First-principles data

According to r2SCAN, CaY3Au4Li4 (space group Cm, No. 8) has a mean atomic volume of 20.9 Å3/atom.
According to PBEsol, Na2RuZnC6N6 (space group Fm-3m, No. 225) has a mean atomic volume of 18.2 Å3/atom.
According to HSE06, zirconium monogermanide (ZrGe) (space group Pnma, No. 62) has a mean atomic volume of 18.6 Å3/atom.
At the HSE06 level, Au4Ga3 (space group I4/mmm, No. 139) shows a mean atomic volume of 17.4 Å3/atom.
According to PET-OMAD-S (machine-learned potential), GePb2Te3 (space group P-3m1) has a mean atomic volume of 30.7 Å3/atom.
At the PBEsol level, DyMn2GeSi (space group I4mm) shows a mean atomic volume of 15.6 Å3/atom.
According to PBEsol, Ag2TeI4 (space group I4/m, No. 87) (-0.8% biaxial strain in the (100) plane) has a mean atomic volume of 34.2 Å3/atom.
At the r2SCAN level, Zr2Ag3 (space group P4/nmm, No. 129) (-1% biaxial strain in the (100) plane) shows a mean atomic volume of 19.2 Å3/atom.